First-principles data

Q: What does hybrid DFT (HSE06) give for cubic Ba2GaNbO6 [Fm-3m]?
A: The computed energy gap is 4.92 eV.

Q: What does DFT (r2SCAN) give for Y2O2(CN2) [P-3m1]?
A: The computed energy gap is 4.37 eV.

Task: estimate the hybrid DFT (HSE06) result for cubic Li5AlF8 [P4_332].
Answer: computed energy gap 10.23 eV

Task: estimate the r²SCAN+rVV10 result for monoclinic Lu2Te3 (lutetium(III) telluride) [C2/m].
Answer: computed energy gap 1.00 eV